DFT results

## BaCaGe [Pnma], (0 0 1) slab
DFT-r2SCAN results
E_surf: 0.6 J/m²

## Ba₅Nb₂O₉(O₂) [C2/c], (0 2 1) slab
DFT-r2SCAN results
E_surf: 0.8 J/m²

## Zr₂Sb [I4/mmm], (1 1 6) slab
DFT-r2SCAN results
E_surf: 1.5 J/m²

## ScRhGa₃ [Pm-3m], (1 1 1) slab
DFT-r2SCAN results
E_surf: 1.4 J/m²

## Tl₂GeS₃ [P-1], (1 0 1) slab
DFT-r2SCAN results
E_surf: 0.1 J/m²

## Sc₃TaRu₄ [I4/mmm], (1 1 6) slab
DFT-r2SCAN results
E_surf: 2.5 J/m²

## HfOsSi [Ima2], (2 3 1) slab
DFT-r2SCAN results
E_surf: 2.3 J/m²

## IrCu2Ga7 [P4/mnc], (001) surface
DFT-r2SCAN results
E_surf: 0.9 J/m²

## SrBi₃ [Pm-3m], (1 1 1) slab
DFT-r2SCAN results
E_surf: 0.4 J/m²

## CaFe2O4 [Pnma], (110) surface
DFT-r2SCAN results
E_surf: 1.2 J/m²

## Co₄Be₃B [P4/mmm], (1 0 2) slab
DFT-PBEsol results
E_surf: 3.1 J/m²

## CaLaGa3S7 [Cmm2], (021) surface
r²SCAN+rVV10 results
remark: perhaps lowered by a distortion
E_surf: 0.7 J/m²